Simulation summary

compound & system & theory & remark & bonded C–H distance [Å] & vertical distance above the highest heavy atom of the adsorbate-free surface [Å] \\
\hline
SiO$_2$(101) (α-cristobalite, single SiOH: 4.9 nm⁻²) & C atom (in C8H21HfO4; bonded to 3 H and C; C-C 1.51 Å; one of 2 alike) of reacted Hf(OEt)4 (turned into C8H21HfO4 (with H from the slab, on O)), adsorbed at an areal density of 0.61/nm² & r²SCAN+rVV10 & other products may be lower & 1.09 & 2.2 \\